formula; symmetry; case; functional; remark; result
bare amorphous Al2O3; -; reaction HfCl4 → HfCl3* + Cl* (dissociative adsorption), 1.11 nm² cell; HSE06-D3(BJ)//r²SCAN+rVV10; one patch of a glass that a learned potential made; "calculated thin-slab E_g including surface states prior to reaction 5.36 eV; top of the slab's occupied states referenced to vacuum before the step -8.05 eV; pre-reaction slab LUMO (vs. vacuum) -2.69 eV; calculated thin-slab band gap including surface states at the transition state 5.55 eV; calculated electronic gap of the thin slab model with its surface states after reaction and before any product desorbs 5.55 eV"
borophosphosilicate glass (Si28B6P4O75, B:P:Si = 3:2:14); -; one Ne atom, at one cell's bottleneck, in a ring of 5 Si, 1 B, 1 P and 7 O atoms, centred 2.04 Å from the nearest atom of the undisturbed glass, closest contact Ne to O 2.45 Å; rev-vdW-DF2 on r²SCAN+rVV10 geometries; "not checked against measurements; the glass is a bond-switching model; the top is approximate, as no saddle converged"; "permeation activation energy E_P (maximum along the most favorable pathway through the glass, measured from the free gas) 0.38 eV; diffusion barrier (highest point on the lowest-barrier path through the glass, relative to the lowest-energy site) 0.49 eV"
the reaction cyclo[CH(SiH)CHCHCHCH]* → cyclo[CH(Si)CHCHCHCH]* + H* on Si-terminated TiSi(210) (axes b < c < a); -; -; harmonic transition-state theory on RPBE//rev-vdW-DF2; -; "decadic logarithm of the forward rate coefficient in s⁻¹ at 200 °C 6.6; decadic logarithm of the forward rate coefficient in s⁻¹ at 300 °C 7.8; decadic logarithm of the forward rate coefficient in s⁻¹ at 400 °C 8.6; base-10 logarithm of the per-site reverse rate constant in s⁻¹ at 300 °C and unit coverages 9.9"
α-quartz SiO2; P3221; Ge on Si's site next to N on O's site, charge +1, spin 1, about C1 symmetry, nucleus: Ge with 3 O at 1.70 to 1.71 Å and 1 N at 1.90 Å, part of the defect, 1.9 Å from the atom with the most spin; HSE06 hybrid DFT; -; "e²qQ/h of ⁷³Ge -56.4 MHz; asymmetry of the EFG tensor 0.02; atomic spin population (Voronoi partitioning) -0.004 electrons; N_s↑ − N_s↓ in the atom's PAW sphere -0.007 electrons; p-projected spin magnetization within the atom's PAW sphere -0.018 electrons; d-orbital spin population in the atom's PAW sphere 0.006 electrons"